Relaxed structures from a DFT study of a recoiling C atom in SiC (P63mc); 4H polytype, on one of the polytype's inequivalent sites, bonded to 4 Si, 192-atom cell at 0 K, 59° from pointing at a bonded neighbour, on a line that passes 0.7 Å from the Si atom 3.5 Å ahead

They can include metastable forms, forms that only their symmetry keeps from distorting, and reference structures, such as a clean host or a free molecule. Many lattices were held, and may come from another functional. Learned potentials proposed many of the starting structures, and made any amorphous part.

A supercell after a recoil (96 C and 96 Si atoms), relaxed in r2SCAN:
192
Lattice="-9.2314 0 10.075 9.2314 0 10.075 9.2314 10.6595 0" pbc="T T T"
C 0.213 0.029 1.891
C 1.582 2.758 1.853
C 3.151 5.387 1.895
C 6.226 5.404 1.901
C 7.783 8.04 1.893
Si 3.136 1.829 2.31
Si 0.098 1.815 2.501
Si 1.609 4.508 2.517
Si 4.686 4.51 2.524
Si 6.234 7.172 2.538
Si 7.829 9.808 2.517
C 3.146 1.759 4.312
C 0.075 1.809 4.39
C 1.616 4.48 4.411
C 4.683 4.479 4.416
C 7.755 4.489 4.435
C 9.303 7.141 4.425
C 3.159 7.155 4.435
C 6.225 7.158 4.435
C 4.697 9.82 4.424
C 7.781 9.808 4.4
C 10.871 9.767 4.428
Si -2.987 0.045 5.028
Si 0.112 0.009 4.977
Si -1.463 2.722 5
Si 1.618 2.684 4.997
Si 4.668 2.686 5.008
Si 0.08 5.371 5.041
Si 3.15 5.371 5.045
Si 3.152 0.018 5.059
Si 6.217 5.375 5.051
Si 7.77 8.04 5.05
Si 10.855 8.003 5.052
Si 4.691 8.05 5.068
C 9.389 10.641 6.817
C 3.167 0.038 6.937
C 6.239 0.04 6.94
C -6.065 0.063 6.93
C -2.953 0.072 6.918
C 1.614 2.693 6.907
C 4.672 2.696 6.908
C 7.758 2.705 6.924
C -1.471 2.75 6.876
C 0.081 5.377 6.93
C 3.152 5.375 6.932
C 6.218 5.377 6.935
C 9.301 5.377 6.929
C 7.766 8.042 6.942
C 10.867 8.009 6.93
C 1.631 8.055 6.954
C 4.695 8.069 6.969
Si -1.321 0.961 7.363
Si -4.508 0.946 7.549
Si 1.627 0.914 7.543
Si -3.007 3.623 7.537
Si 0.067 3.588 7.55
Si 6.212 3.592 7.546
Si 9.292 3.602 7.547
Si 9.329 8.899 7.542
Si 4.698 0.924 7.56
Si 3.143 3.588 7.55
Si 10.854 6.242 7.561
Si -1.459 6.268 7.556
Si 1.617 6.267 7.564
Si 4.685 6.275 7.57
Si 7.759 6.263 7.563
Si 12.393 8.915 7.564
Si 3.159 8.972 7.606
Si 6.251 8.968 7.588
C -0.947 0.775 9.085
C 1.675 0.897 9.447
C -7.668 0.987 9.412
C -4.57 0.986 9.439
C 3.126 3.58 9.446
C 6.207 3.591 9.444
C 9.274 3.62 9.435
C -3.081 3.756 9.42
C 9.366 8.786 9.444
C 4.714 0.924 9.456
C 7.779 0.931 9.462
C 0.031 3.601 9.455
C 10.859 6.221 9.452
C -1.462 6.289 9.453
C 1.617 6.273 9.458
C 4.673 6.271 9.463
C 7.747 6.261 9.456
C 13.897 6.303 9.463
C 0.087 8.939 9.46
C 12.391 8.919 9.458
C 15.47 8.931 9.461
C 6.228 8.957 9.498
C 3.15 9.023 9.555
C -1.972 1.203 9.852
Si 10.806 2.752 10.048
Si 9.464 10.513 10.045
Si 3.193 0.031 10.079
Si 6.249 0.045 10.079
Si -9.136 0.052 10.078
Si -6.131 0.256 10.137
Si 1.577 2.68 10.068
Si 4.676 2.699 10.072
Si 7.756 2.711 10.068
Si -4.541 2.765 10.051
Si -1.602 2.933 10.124
Si 0.07 5.391 10.079
Si 3.141 5.358 10.076
Si 6.214 5.369 10.075
Si 9.294 5.382 10.072
Si 12.387 5.37 10.08
Si -3.031 5.466 10.082
Si 4.678 8.048 10.113
Si 7.77 8.03 10.088
Si 10.886 7.971 10.083
Si -1.45 8.055 10.08
Si 1.62 8.053 10.098
Si 13.924 8.059 10.084
Si 6.01 10.654 10.279
C 0.018 0.015 11.928
C -4.528 2.754 11.934
C 3.153 0.033 11.969
C 6.267 0.038 11.965
C -1.509 2.728 12.003
C 1.591 2.684 11.956
C 4.686 2.686 11.959
C 7.774 2.697 11.954
C 3.144 5.319 11.962
C 6.225 5.347 11.961
C 0.062 5.361 11.97
C 9.299 5.387 11.96
C 1.622 7.971 11.974
C 4.68 7.961 11.992
C 7.75 8.028 11.974
C 10.85 8.028 11.973
C 13.927 8.048 11.975
C 5.998 10.648 12.112
Si -3.062 1.81 12.621
Si 0.041 1.808 12.564
Si 3.142 1.809 12.591
Si 6.237 1.813 12.585
Si -1.482 4.504 12.625
Si 1.596 4.459 12.592
Si 4.69 4.456 12.593
Si 7.773 4.479 12.584
Si 0.072 7.135 12.607
Si 3.149 7.074 12.603
Si 6.227 7.117 12.608
Si 9.303 7.156 12.604
Si 12.391 7.159 12.612
Si 7.686 9.794 12.608
Si 10.829 9.804 12.597
Si 13.939 9.816 12.606
Si 1.801 9.705 12.651
Si 4.491 9.666 12.751
C -3.018 1.809 14.503
C 0.058 1.812 14.47
C 3.146 1.819 14.487
C 6.232 1.82 14.475
C 1.603 4.476 14.486
C 4.695 4.473 14.487
C 7.775 4.494 14.471
C 3.156 7.116 14.496
C 6.234 7.138 14.497
C 9.314 7.153 14.501
C 7.757 9.808 14.493
C 10.841 9.816 14.491
C 4.68 9.759 14.594
Si -3.011 0.026 15.132
Si 0.065 0.041 15.107
Si 3.154 0.045 15.116
Si -1.478 2.701 15.111
Si 1.601 2.702 15.1
Si 4.692 2.701 15.108
Si 3.152 5.348 15.115
Si 0.069 5.368 15.121
Si 6.234 5.367 15.109
Si 7.769 8.032 15.121
Si 10.853 8.044 15.131
Si 4.691 7.994 15.155
C 0.077 0.046 16.993
C 1.603 2.718 16.987
C 4.693 2.715 16.997
C 3.159 5.361 17.001
C 6.233 5.389 16.991
C 4.699 8.02 17.027
C 7.776 8.044 17.006
Si -1.457 0.93 17.638
Si 1.611 0.947 17.611
Si 3.149 3.594 17.624
Si 4.692 6.257 17.645
Si 6.236 8.923 17.642
Si 9.313 8.934 17.639
C 3.135 3.606 19.519

A supercell after a recoil (96 C and 96 Si atoms), relaxed in r2SCAN:
192
Lattice="-9.2314 0 10.075 9.2314 0 10.075 9.2314 10.6595 0" pbc="T T T"
C 1.572 2.759 1.85
C 0.203 0.027 1.892
C 3.142 5.383 1.887
C 6.226 5.387 1.903
C 7.776 8.034 1.893
Si 3.122 1.823 2.3
Si 0.092 1.812 2.502
Si 4.678 4.502 2.519
Si 6.226 7.161 2.531
Si 7.827 9.803 2.52
C 3.14 1.756 4.303
C 0.072 1.803 4.393
C 1.606 4.472 4.405
C 4.677 4.474 4.411
C 3.137 7.14 4.416
C 9.295 7.144 4.428
C 6.213 7.154 4.43
C 4.659 9.793 4.381
C 7.77 9.809 4.406
C 7.751 4.501 4.457
C 10.849 9.775 4.452
Si -3.042 0.02 4.971
Si 0.089 0.027 5.019
Si 3.155 0.017 5.041
Si -1.467 2.685 5.026
Si 1.614 2.679 4.994
Si 4.668 2.679 4.995
Si 0.068 5.359 5.038
Si 3.138 5.361 5.036
Si 4.664 8.034 5.047
Si 7.758 8.038 5.049
Si 6.208 5.376 5.056
Si 10.84 8.009 5.064
C -3.103 0.004 6.815
C -6.122 0.046 6.91
C 0.113 0.026 6.9
C 3.168 0.032 6.922
C 6.232 0.031 6.926
C -1.467 2.639 6.922
C 1.621 2.69 6.904
C 4.676 2.692 6.9
C 7.752 2.703 6.924
C 0.066 5.351 6.927
C 3.138 5.362 6.924
C 6.207 5.378 6.938
C 9.295 5.382 6.935
C 1.603 8.035 6.945
C 4.648 8.036 6.942
C 7.751 8.049 6.939
C 10.841 8.026 6.944
Si -1.512 0.782 7.39
Si -4.585 0.931 7.511
Si 1.641 0.923 7.548
Si 3.147 3.584 7.544
Si 6.212 3.592 7.545
Si 9.286 3.606 7.547
Si 4.701 0.921 7.552
Si -2.984 3.556 7.56
Si 0.068 3.559 7.554
Si -1.468 6.246 7.555
Si 1.603 6.251 7.561
Si 4.663 6.259 7.564
Si 7.751 6.271 7.561
Si 10.841 6.256 7.566
Si 6.191 8.923 7.551
Si 9.3 8.932 7.566
Si 12.388 8.912 7.557
Si 3.125 8.956 7.594
C -1.891 0.457 9.114
C 1.784 0.937 9.435
C 4.752 0.93 9.447
C -7.711 0.991 9.401
C -4.684 0.986 9.393
C 3.164 3.591 9.442
C 6.224 3.604 9.442
C 9.275 3.635 9.434
C 7.775 0.932 9.457
C -2.974 3.588 9.465
C 0.119 3.643 9.46
C 4.657 6.249 9.457
C 13.924 6.248 9.454
C -1.462 6.262 9.455
C 1.623 6.283 9.458
C 7.753 6.294 9.453
C 10.839 6.267 9.457
C 0.066 8.93 9.458
C 6.13 8.864 9.454
C 12.403 8.916 9.452
C 15.466 8.919 9.453
C 3.113 9.016 9.547
C 9.323 8.954 9.46
C -0.982 1.221 9.747
Si -4.543 2.734 10.049
Si 10.8 2.754 10.043
Si -9.157 0.048 10.077
Si 0.327 0.044 10.099
Si 3.247 0.034 10.071
Si 6.26 0.038 10.074
Si -6.192 0.255 10.131
Si 1.646 2.705 10.073
Si 4.701 2.705 10.068
Si 7.762 2.714 10.066
Si -3 5.379 10.084
Si 0.092 5.407 10.083
Si 3.142 5.356 10.077
Si 6.219 5.383 10.071
Si 9.286 5.4 10.073
Si 12.374 5.38 10.075
Si -1.464 8.037 10.079
Si 4.623 8.009 10.104
Si 10.855 8.038 10.077
Si 13.932 8.025 10.072
Si 1.602 8.056 10.097
Si 7.739 8.08 10.07
Si 5.908 10.622 10.057
Si -1.412 2.887 10.239
C -3.163 0.038 11.94
C -4.538 2.745 11.928
C 0.066 0.043 11.975
C 3.164 0.033 11.959
C 6.267 0.03 11.962
C 1.607 2.693 11.963
C 4.692 2.69 11.956
C 7.774 2.695 11.952
C 3.144 5.328 11.965
C 0.064 5.367 11.977
C 6.227 5.353 11.96
C 9.29 5.391 11.961
C 1.614 7.979 11.978
C 4.672 7.965 11.982
C 7.743 8.044 11.956
C 10.838 8.04 11.964
C 13.921 8.03 11.957
C -1.484 2.754 12.077
Si -3.05 1.819 12.589
Si 0.067 1.823 12.614
Si 3.153 1.809 12.591
Si 6.237 1.811 12.58
Si 1.6 4.467 12.6
Si 4.69 4.461 12.592
Si 7.768 4.473 12.59
Si 10.83 4.507 12.588
Si 0.069 7.138 12.613
Si 3.141 7.085 12.608
Si 6.225 7.124 12.598
Si 9.292 7.163 12.593
Si 12.376 7.153 12.596
Si 7.703 9.816 12.562
Si 10.846 9.805 12.607
Si 13.931 9.8 12.581
Si -1.481 4.518 12.658
Si 1.782 9.71 12.666
Si 4.515 9.694 12.684
C -3.017 1.801 14.48
C 0.065 1.816 14.498
C 3.142 1.813 14.487
C 6.221 1.81 14.468
C 1.598 4.479 14.492
C 4.685 4.472 14.487
C 7.766 4.466 14.486
C 3.144 7.125 14.501
C 6.228 7.125 14.493
C 9.299 7.144 14.49
C 4.695 9.772 14.543
C 7.75 9.809 14.463
C 10.83 9.806 14.49
Si -3.006 0.026 15.116
Si 0.055 0.034 15.102
Si 3.134 0.033 15.102
Si -1.481 2.703 15.111
Si 1.603 2.705 15.112
Si 4.687 2.698 15.105
Si 6.229 5.349 15.116
Si 0.064 5.375 15.132
Si 3.144 5.354 15.118
Si 4.691 7.999 15.135
Si 7.758 8.03 15.107
Si 10.836 8.031 15.123
C 0.051 0.033 16.986
C 1.597 2.719 16.992
C 4.683 2.709 16.995
C 6.231 5.343 17.006
C 3.146 5.364 17.003
C 4.692 8.011 17.014
C 7.762 8.027 16.998
Si -1.47 0.925 17.633
Si 1.576 0.941 17.603
Si 3.143 3.595 17.625
Si 4.692 6.236 17.637
Si 6.228 8.913 17.633
Si 9.293 8.921 17.635
C 3.139 3.614 19.517
